First-principles data

Task: estimate the r²SCAN result for Bi2Gd2O7 [Fd-3m, No. 227].
Answer: mean Bader basin volume (Gd) 15.0 Å³, mean Bader basin volume (Bi) 15.8 Å³ and mean Bader basin volume (O) 14.4 Å³

Task: estimate the r²SCAN result for SrRu2Al10 [Cmcm].
Answer: mean Bader basin volume (Sr) 17.0 Å³, mean Bader basin volume (Ru) 36.2 Å³ and mean Bader basin volume (Al) 12.6 Å³

Q: What does r2SCAN+rVV10 give for TaAt4 [C2/m, No. 12]?
A: The mean Bader basin volume (Ta) is 16.7 Å³ and the mean Bader basin volume (At) is 44.5 Å³.

Q: What does r²SCAN give for CeNa2K2O4 [C2/m, No. 12]?
A: The mean Bader basin volume (K) is 20.7 Å³, the mean Bader basin volume (Na) is 9.4 Å³, the mean Bader basin volume (Ce) is 16.6 Å³ and the mean Bader basin volume (O) is 19.0 Å³.

Q: What does r²SCAN give for In2RuY4 [C2/m, No. 12]?
A: The mean Bader basin volume (Y) is 18.9 Å³, the mean Bader basin volume (Ru) is 34.9 Å³ and the mean Bader basin volume (In) is 38.8 Å³.

Task: estimate the r²SCAN result for BiCuS2 [Pm].
Answer: mean Bader basin volume (Bi) 24.6 Å³, mean Bader basin volume (Cu) 14.0 Å³ and mean Bader basin volume (S) 25.4 Å³

Q: What does r²SCAN give for InAuPtBa [R3m, No. 160]?
A: The mean Bader basin volume (Ba) is 28.1 Å³, the mean Bader basin volume (Pt) is 28.3 Å³, the mean Bader basin volume (Au) is 28.6 Å³ and the mean Bader basin volume (In) is 21.9 Å³.

Q: What does r²SCAN give for filled skutterudite Ru4CeSb12?
A: The mean Bader basin volume (Ce) is 23.2 Å³, the mean Bader basin volume (Ru) is 19.3 Å³ and the mean Bader basin volume (Sb) is 25.4 Å³.

Q: What does r2SCAN+rVV10 give for Sc4BBr6 [Pbam, No. 55]?
A: The mean Bader basin volume (Sc) is 11.0 Å³, the mean Bader basin volume (B) is 22.7 Å³ and the mean Bader basin volume (Br) is 33.6 Å³.

Q: What does r²SCAN give for Sn8Co [P-62m, No. 189]?
A: The mean Bader basin volume (Co) is 14.8 Å³ and the mean Bader basin volume (Sn) is 26.5 Å³.

Task: estimate the r2SCAN+U result for Pu2SrRb3O9 [Cm, No. 8].
Answer: mean Bader basin volume (Rb) 23.5 Å³, mean Bader basin volume (Sr) 16.6 Å³, mean Bader basin volume (Pu) 13.7 Å³ and mean Bader basin volume (O) 15.3 Å³

Task: estimate the r²SCAN result for HfAg3Zn12 [P4/mmm].
Answer: mean Bader basin volume (Hf) 15.0 Å³, mean Bader basin volume (Ag) 17.8 Å³ and mean Bader basin volume (Zn) 14.5 Å³

Q: What does r²SCAN give for Mo2WNb [P4/mmm, No. 123]?
A: The mean Bader basin volume (Nb) is 14.1 Å³, the mean Bader basin volume (W) is 17.7 Å³ and the mean Bader basin volume (Mo) is 16.5 Å³.

Q: What does r²SCAN give for Zn5PdSr2 [Cmcm, No. 63]?
A: The mean Bader basin volume (Sr) is 19.1 Å³, the mean Bader basin volume (Pd) is 30.4 Å³ and the mean Bader basin volume (Zn) is 20.1 Å³.

Task: estimate the r²SCAN result for CaHf4(PO4)6 [R-3].
Answer: mean Bader basin volume (Ca) 13.9 Å³, mean Bader basin volume (Hf) 9.9 Å³, mean Bader basin volume (P) 2.7 Å³ and mean Bader basin volume (O) 16.9 Å³

Q: What does r²SCAN give for NbV4W [F-43m]?
A: The mean Bader basin volume (Nb) is 15.5 Å³, the mean Bader basin volume (V) is 12.5 Å³ and the mean Bader basin volume (W) is 21.9 Å³.

Q: What does r2SCAN+rVV10 give for InScCsTe3 [P21/m, No. 11]?
A: The mean Bader basin volume (Cs) is 38.9 Å³, the mean Bader basin volume (Sc) is 11.8 Å³, the mean Bader basin volume (In) is 25.8 Å³ and the mean Bader basin volume (Te) is 46.0 Å³.

Task: estimate the r2SCAN+rVV10 result for CuCsCl2 [R-3m, No. 166].
Answer: mean Bader basin volume (Cs) 39.0 Å³, mean Bader basin volume (Cu) 24.5 Å³ and mean Bader basin volume (Cl) 36.1 Å³

Q: What does r²SCAN give for FeON [I4/mmm, No. 139]?
A: The mean Bader basin volume (Fe) is 8.2 Å³, the mean Bader basin volume (O) is 11.3 Å³ and the mean Bader basin volume (N) is 12.1 Å³.

Task: estimate the r²SCAN result for Ga2Ni3Fe [P-3m1, No. 164].
Answer: mean Bader basin volume (Fe) 10.7 Å³, mean Bader basin volume (Ni) 12.0 Å³ and mean Bader basin volume (Ga) 11.9 Å³

Q: What does r2SCAN+rVV10 give for Ga2AuAgTe4 [I-4, No. 82]?
A: The mean Bader basin volume (Ag) is 24.7 Å³, the mean Bader basin volume (Au) is 29.1 Å³, the mean Bader basin volume (Ga) is 18.3 Å³ and the mean Bader basin volume (Te) is 37.0 Å³.

Task: estimate the r2SCAN+rVV10 result for RhBa6As2Cl3 [C2/m, No. 12].
Answer: mean Bader basin volume (Ba) 29.8 Å³, mean Bader basin volume (Rh) 38.4 Å³, mean Bader basin volume (As) 44.9 Å³ and mean Bader basin volume (Cl) 36.4 Å³

Q: What does r²SCAN give for TaAuS2 [P63/mmc, No. 194]?
A: The mean Bader basin volume (Au) is 23.1 Å³, the mean Bader basin volume (Ta) is 13.2 Å³ and the mean Bader basin volume (S) is 19.0 Å³.

Task: estimate the r²SCAN result for L11 CuPt [R-3m, No. 166].
Answer: mean Bader basin volume (Pt) 16.4 Å³ and mean Bader basin volume (Cu) 10.9 Å³

Q: What does r²SCAN give for SrNi2Si2 [Fddd]?
A: The mean Bader basin volume (Sr) is 17.8 Å³, the mean Bader basin volume (Ni) is 16.0 Å³ and the mean Bader basin volume (Si) is 18.3 Å³.

Q: What does r2SCAN+rVV10 give for Li4Ra3As4 [Immm]?
A: The mean Bader basin volume (Li) is 4.2 Å³, the mean Bader basin volume (Ra) is 31.4 Å³ and the mean Bader basin volume (As) is 42.8 Å³.

Q: What does r2SCAN+rVV10 give for In2SrP2 [P21/m, No. 11]?
A: The mean Bader basin volume (Sr) is 19.9 Å³, the mean Bader basin volume (In) is 23.5 Å³ and the mean Bader basin volume (P) is 30.9 Å³.

Task: estimate the r2SCAN+rVV10 result for Sn2InNaI6 [R3, No. 146].
Answer: mean Bader basin volume (Na) 10.4 Å³, mean Bader basin volume (In) 32.3 Å³, mean Bader basin volume (Sn) 25.2 Å³ and mean Bader basin volume (I) 52.2 Å³

Task: estimate the r²SCAN result for CuZr2As3 [P-4m2, No. 115].
Answer: mean Bader basin volume (Zr) 13.7 Å³, mean Bader basin volume (Cu) 14.5 Å³ and mean Bader basin volume (As) 23.0 Å³

Task: estimate the r²SCAN result for Au7Sb [C2/m, No. 12].
Answer: mean Bader basin volume (Au) 18.4 Å³ and mean Bader basin volume (Sb) 19.1 Å³

Q: What does r²SCAN give for ReCs5O6 [C2/m, No. 12]?
A: The mean Bader basin volume (Cs) is 32.8 Å³, the mean Bader basin volume (Re) is 8.9 Å³ and the mean Bader basin volume (O) is 15.1 Å³.

Task: estimate the r²SCAN result for CuBi5S8 [C2, No. 5].
Answer: mean Bader basin volume (Bi) 23.2 Å³, mean Bader basin volume (Cu) 13.7 Å³ and mean Bader basin volume (S) 27.1 Å³